Computed values

Within ωB97M-V//r2SCAN+rVV10 with a CCSD(T) cluster correction, the etch step (*Si)GeCl3 + HF(g) → *SiH + GeCl3F(g) (HF breaking the last Ge-Si back bond) on Si(111):H with one H per top Si (1.15 nm² cell) (remark: not checked against measurements) is found to have a reactant adsorption energy before reaction (negative means binding) of -0.21 eV, a reaction energy from the separated reactants to the separated products of 0.38 eV, a reaction energy before product desorption, relative to the separated reactants of 0.09 eV and a desorption energy of the gaseous reaction product of 0.29 eV.